compound, space group, theory, density [g/cm³], mean distance to the nearest neighbour [Å], lattice constant a [Å], lattice constant b [Å], lattice constant c [Å], shortest distance from V to another atom [Å]
TiVO4, Imm2, DFT (PBE), 3.951, 1.915, 3.704, 3.835, 9.635, 1.893